Computed values

DFT-PBEsol run on triclinic MgMnMo2O8 (space group P-1), 2:2 superlattice (remark: not the ground state; doubtful) finished: average electron effective mass = 3.96 m_0
PBEsol+D3(BJ) run on monoclinic In3GaTe2S2 (space group Pm) finished: average electron effective mass = 0.21 m_0
DFT (r2SCAN) run on orthorhombic CsTlNiSe2 (space group Imm2) finished: average electron effective mass = 0.64 m_0
rVV10 run on trigonal ordered Hf0.5Ti0.5S2 (space group P-3m1), 2:2 superlattice (remark: doubtful: the gap is so narrow that the bands may be inverted) finished: average electron effective mass = 0.95 m_0
DFT (r2SCAN) run on tetragonal Cs2LaReN4 (space group I-4) finished: average electron effective mass = 0.60 m_0
DFT-PBEsol run on orthorhombic AlGaTe3 (space group Pmm2), 2:2 superlattice (remark: doubtful) finished: average electron effective mass = 0.37 m_0
DFT-PBEsol run on hexagonal BaHOBr (space group P63mc) finished: average electron effective mass = 0.36 m_0
r2SCAN+rVV10 run on monoclinic SnS (space group P21/m) finished: average electron effective mass = 0.21 m_0 [lab value: SnS (Pnma): electron mass = 0.45 m_e (density-of-states, approximate)]
DFT-PBEsol run on tetragonal Ba2Mg2BiSbH2 (space group P4mm), 1:1 superlattice finished: average electron effective mass = 0.31 m_0
DFT-PBEsol run on tetragonal Zn4S2SeTe (space group I-4) finished: average electron effective mass = 0.12 m_0
rVV10 run on trigonal ZnCdC2N4 (space group P-3m1), 3:3 superlattice finished: average electron effective mass = 0.67 m_0
DFT-PBEsol run on monoclinic SnPbSb2O4ICl (space group Cm), 2:2 superlattice finished: average electron effective mass = 0.34 m_0